orthorhombic Bi2PtKCs (Pmma) by r2SCAN+rVV10 -> quadrupole coupling size (K) 5.72 MHz, highest NQR line (K) 3.10 MHz, field gradient Vzz (Bi) 54.0 ×10²¹ V/m², field gradient's asymmetry (Bi) 0.20, quadrupole coupling size (Bi) 551 MHz, highest NQR line (Bi) 91.4 MHz
monoclinic ordered K1.5Li0.5PuS3 (C2/m) by r2SCAN+rVV10 -> site moments (Pu) 4.03 μB
orthorhombic In2Po3 (Imm2) by r2SCAN+rVV10 -> electrons per atom (filled shells, In 5s) 1.2, band centre from the Fermi level (filled shells, In 5s) -6.02 eV, electrons per atom (filled shells, In 5p) 1.7, band centre from the Fermi level (filled shells, In 5p) -4.31 eV, electrons per atom (filled shells, Po 6p) 4.2, band centre from the Fermi level (filled shells, Po 6p) -2.75 eV
GaRhTaO6 (P42nm) by DFT (r2SCAN) -> elastic constant (C11) 295 GPa, elastic constant (C12) 215 GPa, elastic constant (C13) 177 GPa, elastic constant (C33) 427 GPa, elastic constant (C44) 71.2 GPa, elastic constant (C66) 214 GPa